First-principles data

Crystal, Symmetry, Case, Theory, Average Ni 2p3/2 core-electron binding energy (CEBE) in the core-hole approach [eV], Range of Ni 2p3/2 core-level binding energies across sites [eV]
SmNi2Sb2, #129, -, "r²SCAN, with a core hole", 852.47, 0.47
Nb4NiGe, #124, element: Ni, "r²SCAN, with a core hole", 853.10, 0.00
Nb2Ni3Ge, #194, element: Ni, "r²SCAN, with a core hole", 852.66, 0.00
Hf2NiIr4Pt, #123, element: Ni, "r²SCAN, with a core hole", 852.33, 0.00